HSE06 on r2SCAN geometries run on a-InGaZnO4 cooled at a rate of 270 × 10¹² K/s, O atom (bonded to 1 In and 2 Ga at 1.80 to 2.24 Å), pristine structure from quench run 2 (remark: such values missed their lab check; a learned potential made the glass) finished: quadrupole coupling C_Q of ¹⁷O = 5.42 MHz
r2SCAN meta-GGA run on monoclinic (P21/c) Hf0.5Zr0.5O2 with Sc on 3.12% of the cation sites and Ta on 3.12% of the cation sites, stress-free, one quasi-random Hf15Zr15ScTaO64 cell (remark: not checked against measurements) finished: energy relative to the polar Pca21 phase = -56.1 meV per formula unit
harmonic transition-state theory on RPBE//rev-vdW-DF2 run on loss of one Cl atom from adsorbed SiCl4 to the surface, forming SiCl3* and Cl*, on Si-terminated TaSi2(10-12) (remark: the reactant is unbound in this method, so this means little) finished: log10 of the forward rate constant in s⁻¹ (200 °C) = 4.0, log10 of the forward rate constant in s⁻¹ (300 °C) = 5.4, log10 of the forward rate constant in s⁻¹ (400 °C) = 6.5
transition-state theory on optB88-vdW//r2SCAN+rVV10 run on a-SiO2 slab with 4.1 surface OH per nm², reaction O-H* + HfCl4 → O-HfCl3* + HCl at a full inhibitor layer of bis(dimethylamino)dimethylsilane (bound by SiMe2(NMe2)2 + H* → SiC4H12N* + C2H7N; 2.1 per nm²), less one molecule per cell,, cell footprint 1.45 nm², gas pressure set to 10 Pa (remark: not checked against measurements; an unconfirmed saddle; one patch of a glass that a learned potential made; the reference layer relaxed to a lower form; the slab has a lower form; with estimated vibrations) finished: Arrhenius activation energy of the reaction from the adsorbed state (250 °C) = 0.60 eV, log10 of the rate constant of the reaction from the adsorbed state in s⁻¹ (250 °C) = 7.3, log10 of the reaction probability per collision (250 °C) = -0.5
PBEsol on r2SCAN+rVV10 geometries run on V_O point defect at the 180° DW on (010) in o-HfO2 (Pca2_1), tetragonal mode preserved across the wall, polar layers in registry, charge state +1, defect at (0.25, 0.75, 0.25) in the nonpolar parent cell, 3-fold coordinated O site, one defect per 53 Å² of wall, wall motion with O remaining inside its cation tetrahedron (remark: not checked against measurements) finished: barrier for the same area of wall without the defect = 0.234 eV
HSE06 on r2SCAN geometries run on amorphous In-Ga-Zn oxide (In:Ga:Zn = 2:1:1), In atom (neighbours O at 2.05, 2.06, 2.07, 2.12 and 2.48 Å; nearest metal Ga at 3.09 Å; 2.77 Å from the defect) at interstitial H (charge 0; as H on metal; nearest metals Zn at 1.7 Å, In at 2.1 Å, Zn at 2.6 Å, In at 2.8 Å and In at 3.0 Å) (remark: a learned potential made the glass; the structure isn't a minimum in HSE06; this form is never the stable one in HSE06) finished: net s spin on the atom (in its PAW sphere) = -0.002 electrons, net p spin on the atom (in its PAW sphere) = -0.002 electrons, net d spin on the atom (in its PAW sphere) = -0.001 electrons
r2SCAN+rVV10 run on bare Mo(110), reaction Ru(tmm)(CO)3 → C7H5O3Ru* + H* (by C-H scission; Ru(tmm)(CO)3 = tricarbonyl(trimethylenemethane)ruthenium) at a full inhibitor layer of acetylacetone (enol) (bound by Hacac → C5H7O2* + ½ H2; 3.3 per nm²), less one molecule per cell,, 1.54 nm² cell (remark: not checked against measurements) finished: transition-state energy (relative to the separated reactants) = 0.22 eV, activation barrier (from the adsorbed state) = 0.81 eV, shift of the transition-state energy by the inhibitor (inhibited less uninhibited surface, each at its best site) = 5.41 eV, reaction energy (from the separated reactants to the adsorbed products) = -0.99 eV
rev-vdW-DF2//r2SCAN+rVV10 run on Si(110):F (1 F per top Si), etch step (*Si)(*SiF)SiF2 + HF(g) → (*Si)SiF3 + *SiHF (HF breaking the Si-Si chain bond; once the site has reacted with 1 F2), simulation cell of 1.25 nm² (remark: r2SCAN+rVV10 missed its lab check on barriers) finished: activation barrier (from the adsorbed state) = 1.46 eV, transition-state energy (relative to the separated reactants) = 1.23 eV, reverse barrier = 2.09 eV, overall barrier (largest rise from any state to a later one) = 1.46 eV